Computed values

Ag2ZnSnS4 (I-42m), Ni on Sn's site, in the growth that favours it most; r2SCAN with HSE06 band edges; energy of defect formation with the Fermi level at the gap centre 1.63 eV
Ga3CuAs2Se2 (P-4m2, tetragonal), Se_As, at the defect's most favorable μ limit; r2SCAN with HSE06 band edges; energy of defect formation with the Fermi level at the gap centre 0.42 eV
MgSnAsP (I212121), Al on Sn's site, in the growth that favours it most; r2SCAN+rVV10 with HSE06 band edges; energy of defect formation with the Fermi level at the gap centre 0.67 eV
Ta2MgO6 (Pbcn, orthorhombic), O_i, at the defect's most favorable μ limit; r2SCAN with HSE06 band edges; energy of defect formation with the Fermi level at the gap centre 2.91 eV